LaNi<sub>3</sub>PdB (space group P6/mmm) by r²SCAN → ⟨q<sub>Bader</sub>⟩(La) 1.47 e, ⟨q<sub>Bader</sub>⟩(Ni) -0.18 e, ⟨q<sub>Bader</sub>⟩(Pd) -0.59 e, ⟨q<sub>Bader</sub>⟩(B) -0.34 e
BaPd<sub>3</sub>In (space group Imma) by r²SCAN → reflectance at 450 nm 56 %, reflectance at 550 nm 54 %, reflectance at 633 nm 53 %, reflectance at 650 nm 53 %
Ru-1212 (Ru-1212) (space group P4/mbm) by r²SCAN → Ru atomic magnetic moment μ(Ru) 1.48 μB; vs experiment: Sr2GdCu2RuO8 (P4/mmm): ordered moment 1.18 μB (for Ru, approximate; moment direction disputed, neutron powder diffraction)
Ti<sub>4</sub>Zn<sub>2</sub>CN (space group P-3m1) by r²SCAN → average Bader volume per Ti atom 10.1 Å³, average Bader volume per Zn atom 21.1 Å³, average Bader volume per C atom 12.8 Å³, average Bader volume per N atom 11.4 Å³
Sr<sub>2</sub>Mn<sub>2</sub>Si<sub>2</sub>C (space group C2/m) by r²SCAN → elastic stiffness constant C<sub>11</sub> 153 GPa, elastic stiffness constant C<sub>12</sub> 20.1 GPa, elastic stiffness constant C<sub>13</sub> 29.7 GPa, elastic stiffness constant C<sub>22</sub> 136 GPa, elastic stiffness constant C<sub>23</sub> 36.2 GPa, elastic stiffness constant C<sub>33</sub> 121 GPa
C<sub>12</sub>H<sub>12</sub>N<sub>2</sub>OS (space group P2<sub>1</sub>) by r2SCAN+SOC → valence-band spin splitting 0.00 meV, spin-orbit-induced spin splitting in the conduction band 0.00 meV
La<sub>3</sub>Ni<sub>2</sub>Rh<sub>2</sub>As<sub>4</sub> (space group P-3m1) by r²SCAN → heat of formation -1.1 eV atom⁻¹
Y<sub>2</sub>IrGeSi (space group C2/m) by r²SCAN → elastic stiffness constant C<sub>11</sub> 191 GPa, elastic stiffness constant C<sub>12</sub> 81.6 GPa, elastic stiffness constant C<sub>13</sub> 49.5 GPa, elastic stiffness constant C<sub>22</sub> 221 GPa, elastic stiffness constant C<sub>23</sub> 60.2 GPa, elastic stiffness constant C<sub>33</sub> 202 GPa
HfPd6Sn (space group P4/mmm) by r²SCAN → elastic shear modulus 75.9 GPa, modulus of elasticity 199 GPa, Poisson's ratio ν 0.31, ρ 12.2 g/cm³, bulk modulus of elasticity 178 GPa, universal elastic anisotropy (A<sub>U</sub>) 0.26
Ba<sub>2</sub>P<sub>6</sub>O<sub>17</sub> (space group P2<sub>1</sub>/c) by r2SCAN shifted to the HSE06 gap → n<sub>b</sub>(589 nm) 1.48, refractive index (589 nm, 4° from c) 1.48, n(589 nm) nearly ⊥ bc 1.51
Ca<sub>3</sub>AsCl<sub>3</sub> (space group Pm-3m) by r2SCAN+rVV10 → average Bader volume per Ca atom 13.8 Å³, average Bader volume per As atom 40.8 Å³, average Bader volume per Cl atom 34.3 Å³
SrCa<sub>6</sub> (space group R-3) by r²SCAN → d(log moment)/d(log volume) -4.86, bulk modulus of elasticity 15.8 GPa
Ba3WO6 (space group Fm-3m) by r²SCAN → ⟨q<sub>Bader</sub>⟩(Ba) 1.60 e, ⟨q<sub>Bader</sub>⟩(W) 3.17 e, ⟨q<sub>Bader</sub>⟩(O) -1.33 e
Rb<sub>3</sub>FeO<sub>3</sub> (space group C2/m) by r2SCAN+U → CBM effective mass 0.67 m₀
Ta<sub>2</sub>NiPt<sub>9</sub> (space group P4/mmm) by r²SCAN → total DOS at the Fermi energy calculated with SOC 0.45 per eV per atom, cohesive energy per atom with spin-orbit coupling (SOC) 6.03 eV atom⁻¹
Nb<sub>6</sub>RhSn (space group Pm-3) by r²SCAN → PDOS(E<sub>F</sub>) of niobium 4d orbitals per eV per atom of Nb 1.48, PDOS(E<sub>F</sub>) of rhodium 4d orbitals per eV per atom of Rh 1.26, PDOS(E<sub>F</sub>) of tin 5s orbitals per eV per atom of Sn 0.038, PDOS(E<sub>F</sub>) of tin 5p orbitals per eV per atom of Sn 0.23
Ca<sub>5</sub>MgCu (space group P4/mmm) by r²SCAN → ε′(633 nm) -11, optical dielectric constant (imaginary part, 633 nm) 6.3
Ba<sub>6</sub>Ag<sub>3</sub>Au (space group P2<sub>1</sub>/m) by r²SCAN → PDOS(E<sub>F</sub>) of barium 5d orbitals per eV per atom of Ba 0.81, PDOS(E<sub>F</sub>) of silver 4d orbitals per eV per atom of Ag 0.019, PDOS(E<sub>F</sub>) of gold 5d orbitals per eV per atom of Au 0.033
TlCoPuS<sub>3</sub> (space group P2<sub>1</sub>/m) by r²SCAN → volume 25 Å³ per atom
Ba<sub>2</sub>ZnBiP (space group P2<sub>1</sub>/m) by r2SCAN+rVV10 → elastic stiffness constant C<sub>46</sub> -2.1 GPa
CsKHgBr<sub>4</sub> (space group P2<sub>1</sub>/m) by r2SCAN+rVV10 → ΔE(VB1–VB2) 0.01 eV
Sr<sub>3</sub>Ni<sub>2</sub>Sn<sub>3</sub> (space group C2/m) by r²SCAN → ⟨q<sub>Bader</sub>⟩(Sr) 1.34 e, ⟨q<sub>Bader</sub>⟩(Ni) -0.66 e, ⟨q<sub>Bader</sub>⟩(Sn) -0.90 e
AgCd<sub>3</sub>Cl<sub>8</sub> (space group C2/m) by r2SCAN+rVV10 → CBM effective mass 2.20 m₀
SrLa<sub>2</sub>Ag<sub>2</sub> (space group P4/mbm) by r²SCAN → PDOS(E<sub>F</sub>) of strontium 4d orbitals per eV per atom of Sr 1.08, PDOS(E<sub>F</sub>) of lanthanum 5d orbitals per eV per atom of La 1.93, PDOS(E<sub>F</sub>) of lanthanum 4f orbitals per eV per atom of La 0.18, PDOS(E<sub>F</sub>) of silver 4d orbitals per eV per atom of Ag 0.050
KLu(CO<sub>3</sub>)<sub>2</sub> (space group C2/c) by r²SCAN → ⟨q<sub>Bader</sub>⟩(K) 0.89 e, ⟨q<sub>Bader</sub>⟩(Lu) 2.33 e, ⟨q<sub>Bader</sub>⟩(C) 2.37 e, ⟨q<sub>Bader</sub>⟩(O) -1.33 e
AgSb<sub>5</sub>O<sub>13</sub> (space group Cmcm), 121Sb Mössbauer parameters by r²SCAN → average isomer shift relative to InSb 8.21 mm/s
MoPd<sub>3</sub> (space group I4/mmm) by r²SCAN → reflectance at 450 nm 73 %, reflectance at 550 nm 64 %, reflectance at 633 nm 62 %, reflectance at 650 nm 62 %
GaZrBr<sub>7</sub> (space group Pc) by r2SCAN+rVV10 → CBM effective mass 5.00 m₀
barium nickel ruthenium oxide (Ba2NiRuO6) (space group R-3m) by r2SCAN+U → average Bader volume per Ba atom 21.7 Å³, average Bader volume per Ni atom 8.3 Å³, average Bader volume per Ru atom 9.1 Å³, average Bader volume per O atom 12.2 Å³
Sc3Ni4As4 (space group Pm) by r²SCAN → average Bader volume per Sc atom 10.7 Å³, average Bader volume per Ni atom 14.0 Å³, average Bader volume per As atom 21.9 Å³
La<sub>4</sub>MgFe (space group F-43m) by r²SCAN → average Bader volume per La atom 31.8 Å³, average Bader volume per Mg atom 30.0 Å³, average Bader volume per Fe atom 27.2 Å³
PbInS<sub>2</sub>Br (space group P2<sub>1</sub>/m) by r2SCAN+rVV10 → m<sub>dh</sub>* 2.9 m₀, VB effective density of states at room temperature 1.2e+20 per cm³, ΔE(VB1–VB2) 0.20 eV